Computed values

Task: estimate the r2SCAN+rVV10 with independent particles and HSE06's gap, at 589 nm result for TaCsN2 in I-42d, tetragonal.
Answer: refractive-index anisotropy Δn at 589 nm (when below the direct energy gap) 0.009 and real part of the refractive index at 589 nm (provided the direct gap exceeds the photon energy) 2.48

Q: What does r2SCAN+rVV10 with independent particles and HSE06's gap, at 589 nm give for ICl in P21/c, monoclinic?
A: The refractive-index anisotropy Δn at 589 nm (when below the direct energy gap) is 0.773 and the real part of the refractive index at 589 nm (provided the direct gap exceeds the photon energy) is 2.58.